[MACE-MPA-0+D3(BJ) (machine-learned potential)] Sc3In2N5 [C2/m], neutral Sc vacancy (site 1 of 2), 30-atom cell, from the pure elements: defect formation energy = 6.90 eV
[r2SCAN] (0001)-oriented rh-indium sesquioxide surface, 4.9 Å slab: ionization potential = 5.78 eV [measured: In2O3 (Ia-3): ionisation energy = 8.15 eV]
[PBE] (0 0 1)-oriented HgAg₂Sr surface [Cmcm], 7.5 Å slab: mean distance to the nearest neighbour = 2.937 Å, distance between the film's outermost nuclei = 6.240 Å, shortest distance between two atoms = 2.773 Å
[GFN1-xTB (tight binding)] Ga₃AlP₃As [Amm2]: energy of mixing from Ga4P3As and Al4P3As in the Amm2 structure = -31.80 meV/atom
[PET-OMat-S (machine-learned potential)] SnGaAg₆ [P-6m2]: volume = 18.5 Å³ per atom
[PBEsol] ZnPdP₄ [Pc], gold at the palladium position, 1/4 substitution: lattice constant a = 5.979 Å, lattice constant b = 4.895 Å, lattice constant c = 7.552 Å, mean distance from the doped site to its 6 nearest neighbours = 2.584 Å, change in volume per atom = 1.777 %
[r2SCAN] IrMo₃O₈ [P2/m]: mean distance from Mo to its 6 nearest neighbours = 2.017 Å
[r2SCAN] Sn₃Ge [P-4m2], neutral interstitial tin, 32-atom supercell at -1.6% equibiaxial strain parallel to (001), Ge-rich growth conditions (remark: doubtful: it includes the strain energy of another functional's geometry): defect formation energy = 2.31 eV
[optB88-vdW] Zr₂HfN₃ [P-6m2], tungsten at the hafnium position, 16.7% W doping: density of states within about 0.4 eV of the Fermi level = 0.279 states/eV per atom
[SevenNet-l3i5 (machine-learned potential)] LiTiO2 [I41/amd], (001) surface, 4.2 Å film: surface energy = 0.82 J/m²
[HSEsol] bismuth telluride iodide [P3m1], 2D slab, 3-layer stack: calculated band gap = 1.24 eV [measured: bulk BiTeI (P3m1): optical gap = 0.46 eV (light polarised E parallel to c, possibly direct transition)]
[PBEsol] CaAsP₂ [C2/m]: calculated band gap = 0.00 eV
[PET-MAD-S 1.6 (machine-learned potential)] Al₃Lu [P6₃/mmc]: energy of formation = -0.42 eV per atom
[HSE06@PBE] (1 1 1)-oriented trimagnesium diphosphide surface [Pn-3m], 6.9 Å slab: ionization potential = 4.61 eV
[LDA] SnSi₄C₅ [Cm], nitrogen at the carbon position (site 5 of 5), 1/15 substitution: substitution energy = -0.99 eV
[MACE-MPA-0 (machine-learned potential)] In3Ga3AsP5 [Cm]: bulk modulus = 66 GPa